compound & space group & case & functional & remark & result \\
\hline
decomposition of chemisorbed or physisorbed AlHCl2 to surface-bound AlCl2 and H on Al/Ru-terminated RuAl(110) & - & - & RPBE//rev-vdW-DF2 & this method puts whole depositions too far uphill & reaction energy with each species adsorbed separately 0.07 eV \\
α-cristobalite SiO2(101) surface with 4.9 single silanol groups per nm² & - & band of the O-H stretch of hydrogen-bonded OH bonded to Si (2 modes per cell) at the reacting site before the step Hf-O-H* + ZnEt2 → Hf-O-ZnEt* + C2H6 (earlier: HfCl4 binds at O-H and loses Cl as HCl, then H2O replaces the grafted group's Cl with OH, releasing HCl (three times)), 1.6 nm² per periodic cell & DFT-PBEsol & such values missed their lab check in r2SCAN+rVV10 & intensity-weighted average harmonic wavenumber 3069 cm-1 \\
carbon & Fd-3m & tin impurity on a carbon site at a pure-edge Lomer dislocation, Burgers vector 1/2⟨110⟩, line along ⟨110⟩, glide plane (001), core structure: 5/7 ring, one defect per 10.1 Å of line & HSE06 on r2SCAN geometries & the same calculation in r2SCAN missed its lab check in Si; the crystal between the cell's cores is strongly sheared & Eb to the dislocation (Eb > 0 attractive), EF − E_VBM = 0.03 eV 8.79 eV; Eb to the dislocation (Eb > 0 attractive), EF − E_VBM = 4.49 eV 8.79 eV \\
Ga on As's site near the interface of Al2O3 on In0.5Ga0.5As(110) & - & 3.1 Å into the In0.5Ga0.5As from interface 1, the upper (110) face of In0.5Ga0.5As against Al2O3, at a site bonded to 2 Ga + 2 In & hybrid DFT (HSE06) & one site in one model & net spin moment of the cell at charge +2 0.00 μB; shortest bond distance from the Ga atom, to a neighboring Ga, charge state +2 2.443 angstrom; atomic charge of Ga in the intrinsic atomic orbital basis, charge state +2 -0.05 e \\
a-In–Ga–Zn–O with cation ratio In:Ga:Zn = 2:1:1 & - & Ga atom (bonded to 4 O; 2.97 Å from the defect) at an O vacancy holding one H (charge +1; as H on metal; the missing O was bonded to 3 In and 1 Zn; nearest metals In at 2.0 Å, Zn at 2.0 Å, In at 2.3 Å, In at 2.4 Å and Ga at 3.2 Å) & HSE06 on r2SCAN geometries & such values missed their lab check; a learned potential made the glass; the sign means little, as η is near 1 & nuclear quadrupole coupling constant C_Q of ⁷¹Ga -15.4 MHz \\
4H-silicon carbide & - & defect pair of a Si antisite on the C site and C-site S (SiC–SC), 4H polytype, charge +2, C1 symmetry, atom: the defect's Si, with 4 Si as neighbours & DFT (r2SCAN) & - & largest wavenumber from the one-atom partial Hessian (rest of the lattice frozen) 547 cm-1; single-atom vibrational frequency along the axis of intermediate stiffness with all other atoms frozen 531 cm-1; lowest vibrational wavenumber from the single-atom partial Hessian (all other atoms frozen) 485 cm-1 \\
amorphous oxide of In and Ga in the atomic ratio 1:2 & - & O atom (bonded to 1 In and 2 Ga; 3.44 Å from the defect) at interstitial H (charge +1; as a hydroxyl; nearest metals Ga at 2.4 Å, Ga at 2.4 Å, Ga at 3.0 Å, Ga at 3.1 Å and In at 3.4 Å) & DFT (r2SCAN) & not checked against measurements; a learned potential made the glass; without the cell's charged background, about 0.2 eV higher per unit of positive charge; with the core hole its sign may differ & initial-state contribution to the O 1s binding energy shift from the average over O atoms in the defect-free film -0.82 eV; initial-state contribution to the O 1s binding energy shift, referenced to the same atom with no defect present 0.01 eV \\
reaction Rh(hfac)(CO)2* → Rh(CO)2* + hfac* on Rh(111) precovered with 23.5 B per nm² & - & 1.57 nm² cell, hfac: hexafluoroacetylacetonate & harmonic transition-state theory on rev-vdW-DF2 & this method missed its lab check on clean surfaces' barriers; the surface itself rearranges; the layer has a lower arrangement that the search missed; the saddle has no imaginary mode on a rigid slab; the search may have missed a lower arrangement of the layer; DFT didn't follow the whole path; an earlier saddle may be higher; may be too fast, as any rise to the separated fragments isn't counted & log10 of the forward rate coefficient in s⁻¹ at 200 °C 8.6; log10 of the forward rate coefficient in s⁻¹ at 300 °C 9.2; log10 of the forward rate coefficient in s⁻¹ at 400 °C 9.6 \\
Al(CH3)2Cl* → Al(CH3)2* + Cl* on C-precovered, Al-terminated Al3Ta(110) (8.6 C/nm²) & - & slab cell with a surface area of 1.4 nm² & harmonic transition-state theory on optB88-vdW//rev-vdW-DF2 & the same calculation in rev-vdW-DF2 missed its lab check on clean surfaces' barriers; the surface itself rearranges; the layer rearranges into a higher form than its reference, and a lower one may exist; the layer rearranges into a lower form than its reference; the layer has a lower arrangement that the search missed; may include a further rebuilding of the surface; further bonds break past the saddle & lg(k_rev/s⁻¹) at 300 °C, site-normalised, unit coverages 4.1 \\
RuO2 & P42/mnm & rutile-type structure, in tension along [001], other stresses relaxed & RPBE & past the first instability in r2SCAN & tensile stress (true) at 15% extension 43.2 GPa; tensile stress (true) at 17.5% extension 45.2 GPa; tensile stress (true) at 18.9% extension 45.8 GPa; tensile stress (true) at 20% extension 45.5 GPa; tensile stress (true) at 21.2% extension 44.0 GPa; tensile stress (true) at 22.5% extension 41.5 GPa \\
amorphous Ga-Zn oxide (Ga:Zn = 1:5) & - & Zn atom (bonded to 4 O; 3.59 Å from the defect) at interstitial H (charge -1; as a hydroxyl; nearest metals Ga at 2.4 Å, Zn at 2.4 Å, Zn at 2.8 Å, Zn at 3.0 Å and Zn at 3.1 Å) & LAK on r2SCAN geometries & such values missed their lab check; a learned potential made the glass; metals trap two of the electrons, and in HSE06 such forms are almost never as stable as charge +1; includes a lasting rearrangement of the glass & electric quadrupole interaction constant C_Q(⁶⁷Zn) 22.0 MHz \\
HfF4(-111) & - & reaction Hf* + 4 F* + 3 HNMe2(g) → Hf vacancy + HfF(NMe2)3(g) + 3 HF(g) at a top Hf atom (originally bonded to 6 F), 1.78 nm² cell & r2SCAN+rVV10 & this method missed its lab check on which materials etch & overall reaction energy per atom removed 6.41 eV \\
tetragonal SrTiO3 & I4/mcm & Pt on Ti's site, charge +1, spin 1/2, about C1 symmetry, nucleus: O with 1 Pt at 1.93 Å, 1 Ti at 2.07 Å and 2 Sr at 2.65 to 2.68 Å, 1.93 Å from the atom with the most spin & hybrid DFT (HSE06) & some of the distortion may be the host's own & atomic p spin population ρp (PAW sphere) 0.119 electrons \\
otherwise bare amorphous Al2O3 slab carrying 14.4 adsorbed HCl per nm² & - & 1.11 nm² slab cell & r2SCAN+rVV10 & a rebuilt layer, which a real surface needn't reach; from a provisional projection; one patch of a glass that a learned potential made & mean ICOHP of the intact O–Al back bonds before modification, for surface O bonded to 1 H of the added atoms -6.19 eV; back-bond strength as mean ICOHP after modification, intact O–Al bonds of surface O bonded to 1 added H -5.47 eV \\
an O vacancy with added NH near the interface of HfO2 on Si(001) & - & 0.3 Å into the amorphous HfO2 from interface 1, the upper (001) face of Si against HfO2 & HISS & one site in one model; the defect moves or rebonds away from this site; a nearby site is lower; the passivant doesn't stay bonded at the defect; includes a wider rearrangement of the stack; its depth differs with its charge; not checked against measurements & passivation energy with atoms taken from or released to N2 and H2 molecules, EF at mid-gap of Si (negative exothermic) -3.61 eV; reaction energy for defect + NH3 → passivated defect + H2 (negative if exothermic), Fermi level at midgap of Si -2.38 eV \\
gas-phase protolysis Ir(CH2CHCHCH2)Cp + N2H4 → Ir(CH2CHCHCH2)(NH2NH) + CpH & - & - & ωB97M-V//ωB97X-D3(BJ) & - & Eckart tunnelling correction κ for the highest-energy TS at 100 °C 1; Eckart tunnelling correction κ for the highest-energy TS at 200 °C 1; Eckart tunnelling correction κ for the highest-energy TS at 300 °C 1; Eckart tunnelling correction κ for the highest-energy TS at 400 °C 1 \\